When NaRh$_{6}$Si$_{4}$ [P-6m2, hexagonal] is calculated with r2SCAN meta-GGA, the intraband plasma frequency is 2.83 eV, the rms band velocity at the Fermi level is 3.75 ×10⁵ m/s, the ρλ is 27.0 ×10⁻¹⁶ Ω m², the lowest plasma frequency ω$_{p}$ is 2.53 eV, the ħω_p (max) is 3.36 eV and the best-axis ρλ is 20.9 ×10⁻¹⁶ Ω m².
When Nb$_{2}$NiS$_{6}$ [C2/m, monoclinic] is calculated with HSE06 hybrid DFT, the theoretical bandgap energy is 0.00 eV.
When Cd$_{4}$B$_{6}$O$_{13}$ [I-43m, cubic] is calculated with r2SCAN meta-GGA, the mean atoms-in-molecules (AIM) basin volume for Cd is 16.1 Å³, the mean atoms-in-molecules (AIM) basin volume for B is 1.2 Å³ and the mean atoms-in-molecules (AIM) basin volume for O is 12.8 Å³.
We ran r2SCAN+rVV10 on CdInAlTeSe$_{3}$ [P1, triclinic] and found that its formation energy is -0.75 eV per atom.
We ran r2SCAN meta-GGA on MgCu4 [I4/m] and found that its Cu 3d projected DOS at the Fermi level (states/eV per Cu atom) is 0.081.
We ran r2SCAN meta-GGA on Ca3Pd4Sn4 [I-43m] and found that its shortest Pd–Sn distance is 2.52 angstrom and its shortest Ca–Sn distance is 3.32 angstrom.
We ran r2SCAN+rVV10 on Sr$_{5}$Sb$_{2}$OS [P4/mmm, tetragonal] and found that its ΔE(VB1–VB2) is 0.00 eV.
We ran r2SCAN meta-GGA on Y$_{2}$CoRh [P4/mmm, tetragonal] and found that its per-atom electron population of the occupied Y(4d) states is 2.1, its occupied Y 4d band center relative to the Fermi level is -2.06 eV, its per-atom electron population of the occupied Co(3d) states is 7.8, its occupied Co 3d band center relative to the Fermi level is -1.71 eV, its per-atom electron population of the occupied Rh(4d) states is 8.4 and its occupied Rh 4d band center relative to the Fermi level is -2.36 eV.